Simulation summary

LDA predicts that K2ScH5 in P4/mmm has a lowest optical phonon at the zone centre (negative if imaginary) of -286.2 cm⁻¹.